Computed values

zinc-blende GaAs (F-43m), C on As's site next to a vacancy of As, charge 0, C1 symmetry, local vibrational mode: the 3rd highest of 3, mainly a stretch of Ga-C / DFT (r2SCAN) / harmonic vibrational frequency shift on substituting ¹³C for the defect's ¹²C -18.9 cm^-1
tetragonal tin monoxide, Na on the Sn site complexed with a H interstitial, charge 0, C1 symmetry, local vibrational mode: the highest of 3, mainly a stretch of O-H / DFT (r2SCAN) / change in harmonic wavenumber upon deuteration at the defect's H site -917.8 cm^-1 / H/D wavenumber ratio in the harmonic approximation on deuteration of the defect 1.374 / change in harmonic vibrational frequency on ¹⁸O labelling of one ¹⁶O lying 0.98 Å from the H of the defect -11.1 cm^-1